Computed values

Task: estimate the r2SCAN result for tetragonal CaY4Ga3 (space group #140).
Answer: crystal density 4.82 g/cm3, energy relative to competing phases 16 meV atom⁻¹, E_coh per atom 3.97 eV/atom and total DOS at the Fermi energy 0.45 per eV per atom

Q: What does r2SCAN+rVV10 give for 3R-WSe2?
A: The enthalpy of formation is -0.61 eV/atom.
As measured, WSe2 (P63/mmc) has a formation enthalpy of -185.5 kJ/mol (powder, 298.15 K, fluorine combustion calorimetry).

Q: What does r2SCAN give for rhombohedral LiAlTi2O6 (space group #146)?
A: The crystal density is 3.93 g/cm3, the energy relative to competing phases is 25 meV atom⁻¹ and the E_coh per atom is 6.32 eV/atom.

Task: estimate the HSE06 result for trigonal SrMn2Bi2 (space group #164).
Answer: maximum local magnetic moment 4.54 μ_B and saturation magnetisation μ_0M_s 0.00 T